With HSE03, we obtain for orthorhombic Y$_2$Cu$_2$Zn (Immm, orthorhombic) (lattice fixed to that of Y$_2$Pt$_2$Zn) a density of states within about 0.2 eV of the Fermi level of 0.636 states/eV per atom. Calculations on orthorhombic Cs$_4$PdPtH$_4$ (Cmmm, orthorhombic) with HSE06 (remark: doubtful: it includes the strain energy of another functional's geometry) yield an energy of formation of -0.3 eV/atom.